Computed values

When the band of the O-H stretch of hydrogen-bonded OH bonded to Si (one mode per cell) at the reacting site before the step O-HfCl3* + MeOH → O-HfCl2(OMe)* + HCl (earlier: HfCl4 binds at O-H and loses Cl as HCl) on (101)-oriented alpha-cristobalite SiO2 with 4.9 Q3 Si-OH surface sites per nm² (slab model with a cell area of 1.6 nm²) is calculated with rev-vdW-DF2, the mean bond distance of the stretching bonds is 0.981 Å.
When the band of the N-H stretch of hydrogen-bonded NH bonded to two Si (the lower in wavenumber of 2 such; one mode per cell) at the reacting site after the step N-H* + SiCl4 → N-SiCl3* + HCl on (0001) surface of β-Si3N4 bearing 6.0 NH2 and 6.0 NH per square nanometer (slab model with a cell area of 1.5 nm²) is calculated with r2SCAN+rVV10 (remark: the product may have lower forms), the mean bond distance of the stretching bonds is 1.042 Å, the Cartesian IFC between the bonded atoms in the bond direction is 29.7 eV/Å² and the length of the H···N hydrogen bond is 1.78 Å.
We ran DFT-PBEsol on the band of the Mo-O stretch of O bonded to Mo and Si (one mode per cell) at the reacting site after the step MoO2Cl2 → MoO2Cl* + Cl* on bare Si(100), with buckled dimers (p(2×2)) (1.2 nm² cell) (remark: the product may have lower forms) and found that its mean bond distance of the stretching bonds is 1.903 Å.